[LAK] cubic GaSnBi2 in No. 225: DOS near E_F (about ±0.2 eV) = 0.695 states/eV per atom
[r2SCAN+SOC] Ru3PtNiAl5 in P4mm, +3% shear strain between [001] and [100]: DOS near E_F (about ±0.2 eV) = 0.383 states/eV per atom
[PBEsol] tetragonal BaVCoP2 in No. 119, pressure: 6 GPa: DOS near E_F (about ±0.2 eV) = 0.887 states/eV per atom, spin polarization ratio near the Fermi energy = 25.26 %, maximum spin magnetic moment on a single atom = 0.279 μ_B
[PBEsol] tetragonal SrAg2GeSi in No. 107: DOS near E_F (about ±0.2 eV) = 0.296 states/eV per atom
[PBEsol] trigonal Co7MnNi2 in No. 156 (remark: doubtful): DOS near E_F (about ±0.2 eV) = 1.141 states/eV per atom, spin polarization ratio near the Fermi energy = -33.33 %, maximum spin magnetic moment on a single atom = 1.657 μ_B
[r2SCAN] Ti2AlC MAX phase in P63/mmc, -2% uniaxial strain along [1-100]: DOS near E_F (about ±0.2 eV) = 0.332 states/eV per atom, strain energy per atom = 5.446 meV atom⁻¹, uniaxial stress σ (positive in tension) = -6.364 GPa
[LDA] hexagonal La2PtAs2 in No. 194: DOS near E_F (about ±0.2 eV) = 0.215 states/eV per atom
[PBEsol] orthorhombic Nb6Cr2Sn in No. 44, (001) in-plane biaxial strain of -1.5%: DOS near E_F (about ±0.2 eV) = 1.013 states/eV per atom, strain energy per atom = 6.255 meV atom⁻¹, average in-plane stress (σ_xx + σ_yy)/2 (tensile > 0) = -3.880 GPa